Calculated properties

crystal; system; method; remark; zero-point correction to the activation barrier [eV]
amorphous SiO2 with 4.1 OH per nm²; "reaction O-H* + O-ZnCl* → (O)2Zn* + HCl (later ligand exchange; following O-H* + ZnCl2 → O-ZnCl* + HCl; the grafted Zn is bonded to one O and one OH of the surface), 1.45 nm² cell"; r2SCAN+rVV10; "one patch of a glass that a learned potential made; the saddle may be that of another motion"; -0.10